First-principles data

Calculations on MgCu9Sb2 (R-3m) with r²SCAN yield an average net Bader charge per Mg atom of 1.62 e, an average net Bader charge per Cu atom of -0.18 e and an average net Bader charge per Sb atom of -0.02 e. Calculations on CaCu5-type GdCo5 with r²SCAN yield an average net Bader charge per Gd atom of 1.47 e and an average net Bader charge per Co atom of -0.29 e. Calculations on Y2Pd4GaSi3 (P-4m2, #115) with r²SCAN yield an average net Bader charge per Y atom of 1.79 e, an average net Bader charge per Pd atom of -1.11 e, an average net Bader charge per Ga atom of 0.29 e and an average net Bader charge per Si atom of 0.20 e. Calculations on Ca2Cu6Sb5 (I4/mmm, #139) with r²SCAN yield an average net Bader charge per Ca atom of 1.45 e, an average net Bader charge per Cu atom of 0.00 e and an average net Bader charge per Sb atom of -0.58 e. Calculations on Ru3Se8 (R-3, #148) with r²SCAN yield an average net Bader charge per Ru atom of 0.45 e and an average net Bader charge per Se atom of -0.17 e. With r²SCAN, we obtain for Sc4PdZn2In (R-3m, #166) an average net Bader charge per Sc atom of 1.47 e, an average net Bader charge per Pd atom of -2.12 e, an average net Bader charge per Zn atom of -1.16 e and an average net Bader charge per In atom of -1.45 e. Calculations on Sc5P4O (I4, #79) with r²SCAN yield an average net Bader charge per Sc atom of 1.72 e, an average net Bader charge per P atom of -1.78 e and an average net Bader charge per O atom of -1.46 e. With r2SCAN+rVV10, we obtain for Sr3Au2Sb2 (C2/m) an average net Bader charge per Sr atom of 1.40 e, an average net Bader charge per Au atom of -0.89 e and an average net Bader charge per Sb atom of -1.22 e. With r²SCAN, we obtain for TlMnUS3 (Cmcm, #63) an average net Bader charge per Tl atom of 0.66 e, an average net Bader charge per Mn atom of 1.04 e, an average net Bader charge per U atom of 1.95 e and an average net Bader charge per S atom of -1.22 e. Calculations on Sc6Au5Zn (Cmmm, #65) with r²SCAN yield an average net Bader charge per Sc atom of 1.63 e, an average net Bader charge per Au atom of -1.79 e and an average net Bader charge per Zn atom of -0.81 e. Calculations on LiCd2IO6 (R-3, #148) with r²SCAN yield an average net Bader charge per Li atom of 0.92 e, an average net Bader charge per Cd atom of 1.37 e, an average net Bader charge per I atom of 3.63 e and an average net Bader charge per O atom of -1.22 e. With r²SCAN, we obtain for KCeON (R3m, #160) an average net Bader charge per K atom of 0.79 e, an average net Bader charge per Ce atom of 2.10 e, an average net Bader charge per O atom of -1.32 e and an average net Bader charge per N atom of -1.57 e. With r²SCAN, we obtain for Pd4CuAgAu2 (P4/mmm, #123) an average net Bader charge per Pd atom of -0.04 e, an average net Bader charge per Cu atom of 0.37 e, an average net Bader charge per Ag atom of 0.22 e and an average net Bader charge per Au atom of -0.21 e. Calculations on Hf2RuSi2 (Immm, #71) with r²SCAN yield an average net Bader charge per Hf atom of 1.54 e, an average net Bader charge per Ru atom of -1.46 e and an average net Bader charge per Si atom of -0.81 e. Calculations on Ca5VN5 (Pbcm, #57) with r²SCAN yield an average net Bader charge per Ca atom of 1.43 e, an average net Bader charge per V atom of 1.87 e and an average net Bader charge per N atom of -1.81 e. Calculations on NdVGe3 (P63/mmc, #194) with r²SCAN yield an average net Bader charge per Nd atom of 1.58 e, an average net Bader charge per V atom of 0.87 e and an average net Bader charge per Ge atom of -0.81 e. With r2SCAN+rVV10, we obtain for PdV2Te6 (C2/m, #12) an average net Bader charge per Pd atom of -0.16 e, an average net Bader charge per V atom of 1.11 e and an average net Bader charge per Te atom of -0.34 e. With r²SCAN, we obtain for Ag3AuSeS (I213, #199) an average net Bader charge per Ag atom of 0.38 e, an average net Bader charge per Au atom of -0.04 e, an average net Bader charge per Se atom of -0.47 e and an average net Bader charge per S atom of -0.64 e. Calculations on TlCeSn2Br8 (P2/m, #10) with r2SCAN+U yield an average net Bader charge per Tl atom of 0.70 e, an average net Bader charge per Ce atom of 1.99 e, an average net Bader charge per Sn atom of 1.24 e and an average net Bader charge per Br atom of -0.65 e. Calculations on BaSr2Ni (Pnna, #52) with r²SCAN yield an average net Bader charge per Ba atom of 0.74 e, an average net Bader charge per Sr atom of 0.65 e and an average net Bader charge per Ni atom of -2.04 e. Calculations on ScNbSb (I4/mmm, #139) with r²SCAN yield an average net Bader charge per Sc atom of 1.44 e, an average net Bader charge per Nb atom of 0.27 e and an average net Bader charge per Sb atom of -1.71 e. With r²SCAN, we obtain for Ba2InO4 (I4/mmm, #139) an average net Bader charge per Ba atom of 1.56 e, an average net Bader charge per In atom of 1.94 e and an average net Bader charge per O atom of -1.27 e. With r²SCAN, we obtain for Sr22Nb10O47 (P1) an average net Bader charge per Sr atom of 1.61 e, an average net Bader charge per Nb atom of 2.73 e and an average net Bader charge per O atom of -1.34 e. With r2SCAN+rVV10, we obtain for C15H11ClN4 (P-1) an average net Bader charge per C atom of 0.22 e, an average net Bader charge per H atom of 0.10 e, an average net Bader charge per N atom of -1.05 e and an average net Bader charge per Cl atom of -0.26 e.